orthorhombic Ca8In2SiN4 (space group Ibam, #72) / r2SCAN / shear modulus μ 29.6 GPa / Young's modulus (Y) 73.4 GPa / Poisson ratio (ν) 0.24 / ρ 3.11 g/cm3 / bulk modulus 47.1 GPa / universal elastic anisotropy index 0.45
monoclinic Y6AsTe3S2 (space group C2/m, #12) / r2SCAN+rVV10 / bare plasma frequency ωpl 2.96 eV / rms electron group velocity at EF 5.20 ×10⁵ m/s / product of resistivity and mean free path 30.6 ×10⁻¹⁶ Ω m² / minimum unscreened plasma frequency 1.87 eV / maximum plasma frequency 3.44 eV / resistivity–mean free path product along the best axis 23.4 ×10⁻¹⁶ Ω m²